Computed values

hexagonal GaN, Cr dopant on a Ga site, q = +1, spin state 2S = 2 | HSE06 (remark: from a small supercell, whose images affect the defect strongly) | separation between the chromium atom and each of its 4 nearest nitrogen atoms: 1.87 Å | radial force constant k_r between Cr and each of its 4 nearest N neighbours: 10.3 eV/Å²